Computed values

Crystal, Space group, System, Method, Remark, Specific surface energy [J m-2], measured
(110)-oriented L10 NiPt surface, #123, film 17.1 angstroms in thickness, vdW-DF-cx, -, 2.8, -
magnesium silicon nitride (MgSiN2), #166, "(11-20) facet, film 8.5 angstroms in thickness", DFT (LDA), doubtful: it includes the strain energy of another functional's geometry, 2.7, -
SiSe2, I-42d, "(110) surface, 8.0 Å film", PET-OMat-S (machine-learned potential), -, 0.4, -
rutile TiO2, P42/mnm, "(001) surface, 4.5 Å film", DFT-PBE, -, 1.9, "TiO2 (rutile, P42/mnm): mean surface energy 2.2 J/m² (surface enthalpy)"
(100)-oriented LaMnAs surface, #129, film 10.0 angstroms in thickness, SevenNet-0 (machine-learned potential), -, 0.8, -
(0001)-oriented D019 Fe3Ga surface, -, film 4.1 angstroms in thickness, DFT (r2SCAN), doubtful: it includes the strain energy of another functional's geometry, 1.8, -
ZrTiN2, P-6m2, "(11-20) surface, 7.6 Å film", DFT-PBE, doubtful: it includes the strain energy of another functional's geometry, 2.5, -
rock-salt MgSe, Fm-3m, "(110) surface, 5.8 Å film", vdW-DF, -, 0.9, -
(010)-oriented IrPtSi2 surface, #11, film 3.6 angstroms in thickness, PET-MAD-S 1.6 (machine-learned potential), -, 1.5, -
(100)-oriented WCrSi4 surface, #12, film 3.8 angstroms in thickness, rev-vdW-DF2, doubtful: it includes the strain energy of another functional's geometry, 2.5, -
(001)-oriented MnAu2 surface, #139, film 8.7 angstroms in thickness, DFT-PBEsol, -, 1.6, -
(110)-oriented YHg surface, #221, film 7.8 angstroms in thickness, DFT-PBEsol, -, 1.0, -
(111)-oriented fcc gold surface, -, film 14.1 angstroms in thickness, PBE+D3, doubtful: it includes the strain energy of another functional's geometry, 1.5, "Au (fcc, Fm-3m): mean surface energy 1.4 J/m²"
(001)-oriented alpha-aluminium surface, -, film 4.0 angstroms in thickness, MS2, doubtful: it includes the strain energy of another functional's geometry, 1.2, Al (Fm-3m): mean surface energy 1.14 J/m² (in ultra high vacuum or helium)
yttrium(III) oxide (Y2O3), #167, "(0001) facet, film 7.5 angstroms in thickness", DFT-PBE, -, 1.3, "Y2O3 (cubic, Ia-3): mean surface energy 1.66 J/m² (surface enthalpy)"
HfVO4, Cmmm, "(010) surface, 6.7 Å film", revPBE, doubtful: it includes the strain energy of another functional's geometry, 0.3, -